Crystal  Space group  Case  Theory  Magnetic moment per atom [μB per atom]
tetragonal Pd₂Si₂U  I4/mmm  +3.6% biaxial strain in the (001) plane  MS1  0.00